Simulation summary

According to transition-state theory on CCSD(T)//PBE0-D3(BJ), the gas-phase reaction La(iBu)3 → LaH(iBu)2 + Me2C=CH2 (remark: not checked against measurements; the saddle lies below the separated products) has a log10 of the HPL rate constant k∞ in s⁻¹ at 200 °C of 5.6, a log10 of the HPL rate constant k∞ in s⁻¹ at 300 °C of 7.1 and a log10 of the HPL rate constant k∞ in s⁻¹ at 400 °C of 8.1.

According to r²SCAN+rVV10, a top Co atom (originally bonded to 5 Cl) carrying 2 Br (the surface has 2 Cl fewer) on (10-14)-oriented CoCl<sub>2</sub> surface (1.49 nm² cell) has a Co Bader charge of 1.15 e, a Q<sub>Bader</sub>(ligands, total) of -1.06 e, an outward displacement of the Co atom of 0.03 angstrom, a shortest Co–surface bond length of 2.31 angstrom and a remaining back-bond count of the Co atom to the surface of 3.

At the r²SCAN-D4//PBE0-D3(BJ) level, the gas-phase reaction Bi(NMe2)3 + H2O → Bi(NMe2)2(OH) + HNMe2 (remark: not checked against measurements; the barrier from the reactants' complex may be much higher) shows an enthalpy of activation at 298 K (one step, relative to separated reactants) of -14.6 kJ mol⁻¹.

At the PBEsol ΔSCF on r²SCAN+rVV10 geometries level, a surface Hf atom (bonded to 6 O, and to C of the adsorbate; 3.2 Å below the adsorbate-free surface's top heavy atom) beside intact adsorbed 1,3-dimethylimidazol-2-ylidene on non-crystalline HfO<sub>2</sub> carrying 6.7 OH per nm² of surface (coverage 0.84 per nm²) (remark: its lab check passed, but had no case like this; one small patch, and a learned potential made the glass; its calibration, in a metal, may not carry over; less sure for a transition metal in a compound) shows a Hf 4f7/2 core ionization energy (relative to the vacuum level of the surface with no adsorbate, calibrated using one experimental peak) of 20.30 eV.

According to r2SCAN, an O atom (bonded to 3 Ga and 1 Zn; 2.92 Å from the defect) at an O vacancy (charge 0; the missing O was bonded to 2 Ga and 1 Zn; nearest metals Ga at 1.5 Å, Ga at 1.6 Å, Zn at 2.1 Å, Zn at 3.4 Å and Ga at 3.5 Å) in amorphous In-Ga-Zn oxide (In:Ga:Zn = 1:2:1) (remark: such values missed their lab check; a learned potential made the glass) has a ¹⁷O quadrupolar coupling constant C_Q of 4.02 MHz and a quadrupolar asymmetry of 0.79.

According to CCSD(T)//ωB97X-D3(BJ), gas-phase SnCl<sub>2</sub>(OH)⁺ production via e⁻ + SnCl<sub>2</sub>(OH)<sub>2</sub> → SnCl<sub>2</sub>(OH)⁺ + OH + 2e⁻ (remark: not checked against measurements) has a thermodynamic threshold energy at 0 K of 12.23 eV.

According to r²SCAN on r²SCAN+rVV10 geometries, a W atom (in F5W; bonded to 5 F, and to N of the surface) of the adsorbed product of the step N-H* + WF6 → N-WF5* + HF on AlN(10-10), with one NH2 on each top Al and one H on each top N (coverage 1.08 per nm²) (remark: the product may have lower forms; less sure, as electrons probably drifted into a level that the hole pulls down) has a final-state Bader charge of W, including the core-hole charge of 2.93 e and an adsorbate Bader electron gain in the core-hole state (overstates charge transfer) of 0.62.

At the RPBE on rescaled r²SCAN geometries level, a free-standing 2.41 nm thick (100) film of CoSi (P213) (44 atomic layers, both faces Co/Si-terminated and cut 0.87 Å above the next Co/Si layer) (remark: functionals differ widely on its moments) shows a density of states at the Fermi level of 0.374 states/(eV atom).